Computed values

CuRb$_{2}$PS$_{4}$ in Fddd by HSE06 => calculated minimum direct band gap 2.87 eV, bandgap calculated with spin–orbit coupling (SOC) 2.82 eV
Ba3Cu4As4 in C2/m by r2SCAN => avg. Im ε$_{inter}$ for λ from 800 to 2500 nm 8.5
VTiCrS$_{4}$ in Cm by r2SCAN => shear modulus of elasticity 56.2 GPa, tensile modulus 136 GPa, Poisson's ratio (μ) 0.21, crystallographic density D$_{x}$ 3.88 g cm⁻³, bulk modulus of elasticity 76.8 GPa, universal anisotropy 0.23
Na2AgIrF8 in P2/m by r2SCAN => energy above the hull (EAH) 15 meV/atom, atomisation energy per atom 3.68 eV atom⁻¹, crystallographic density D$_{x}$ 4.84 g cm⁻³, formation enthalpy with spin-orbit coupling -2.103 eV atom⁻¹